Computed values

## orthorhombic Ge1 Mo1 Si1 (Cmcm)
PW91 results
remark: doubtful
density of states within about 0.2 eV of the Fermi level: 0.139 states/eV per atom

## monoclinic S1 Se3 Sn1 Ti1 (Pm)
r2SCAN+D3(BJ) results
density of states within about 0.2 eV of the Fermi level: 0.229 states/eV per atom

## Ge1 La1 Pt2 Si1, (010)-oriented slab, about 11 Å thick ({100} on the underlying tetragonal axes)
PBE results
density of states within about 0.2 eV of the Fermi level: 0.454 states/eV per atom

## Mo1 P1, (101̄0)-oriented slab, about 14 Å thick
BLYP results
density of states within about 0.2 eV of the Fermi level: 0.524 states/eV per atom

## trigonal Hf1 Te2 (P3̄m1), free-standing 2D crystal, 4 layers
optB88-vdW results
density of states within about 0.2 eV of the Fermi level: 0.145 states/eV per atom

## tetragonal Al2 Co1 Ru1 (P4/mmm)
LDA results
density of states within about 0.2 eV of the Fermi level: 0.598 states/eV per atom
mean Fermi velocity: 3.771 10⁵ m/s

## tetragonal Bi1 In2 Sb1 (P4mm), free-standing 2D crystal, 2 layers
rVV10 results
remark: doubtful
density of states within about 0.2 eV of the Fermi level: 0.294 states/eV per atom

## tetragonal Co2 Cr1 (I4/mmm), (110) face, 10.4 Å film
PBEsol results
remark: doubtful
density of states within about 0.2 eV of the Fermi level: 1.761 states/eV per atom